According to r2SCAN on r2SCAN+rVV10 geometries, a polar o-phase (Pca21) ZrO2 (001) film with 8 layers of metal ions and vacuum on both sides (polar axis c, with 2 H2O taken up on each face per 27 Å² cell, faces named by its polarization as cut) (remark: not checked against measurements; the film left that phase as it relaxed, and what it became depends on the search; sensitive to the arrangement of H) has a vacuum level at the polarization's positive face minus that at its negative face of -0.67 eV.
At the PBEsol on r2SCAN+rVV10 geometries level, a polar o-phase (Pca21) Hf0.5Zr0.5O2 (101) film with 8 layers of metal ions and vacuum on both sides (polar axis c, Hf and Zr in alternate planes, with 3 × (O replaced by NH) on each face per 37 Å² cell) (remark: not checked against measurements; it may have no barrier to the lower form; sensitive to the arrangement of H; only metastable) shows a vacuum level at the polarization's positive face minus that at its negative face of -1.67 eV.